{"compound": "dehydrated amorphous SiO2 with strained, exposed Si sites and 1.4 free OH/nm²", "system": "F atom (in ClF; bonded to Cl) of reacted ClF3 (split into ClFO (with O from the slab, with no bond to the surface) and 2 × F (on Si)), adsorption density 0.69 nm⁻²", "method": "r2SCAN ΔSCF on r2SCAN+rVV10 geometries", "remark": "not checked against measurements; one small patch, and a learned potential made the glass; the surface is metastable, as it has a lower form; other products may be lower; less sure, as electrons probably drifted into a level that the hole pulls down", "F 1s XPS chemical shift from gas-phase ClF3 (reference averaged over its chemically distinct F atoms bonded to Cl) [eV]": -0.53, "final-state (screening) part of the F 1s shift (relative to F bonded to Cl in gaseous ClF3, the mean over its unlike such atoms) [eV]": -1.06}